When titanium niobium sulfide (TiNb2S6) in P3m1 is calculated with r2SCAN+rVV10, the density is 4.02 g/cm³, the energy above competing phases is 4 meV/atom, the cohesive energy is 5.42 eV/atom and the states at Fermi level is 0.10 per eV per atom.
When indium aluminum oxide (InAlO3) in Pnma is calculated with DFT-HSE06, the calculated band gap is 4.13 eV.
When barium magnesium oxide (BaMgO2) in P3_121 is calculated with r2SCAN+rVV10, the net moment is 0.00 μB per atom.
When Pt2AgB in P63/mmc is calculated with DFT-r2SCAN, the net moment is 0.00 μB per atom.
When Ag2MgGeSe4 in I-4 is calculated with r2SCAN+rVV10, the density is 5.13 g/cm³, the energy above competing phases is 29 meV/atom and the cohesive energy is 3.40 eV/atom.
We ran DFT-r2SCAN on As1 Ca3 Cs1 Si1 in P4/nmm and found that its net moment is 0.00 μB per atom.
We ran DFT-r2SCAN on a (01-18)-oriented surface of nickel aluminum silicide (Ni3Al2Si2) in R-3m (no spin) and found that its surface energy is 1.35 J/m².
We ran DFT-r2SCAN on the (11-20) surface of HfTi2 in P6/mmm and found that its work function is 4.24 eV.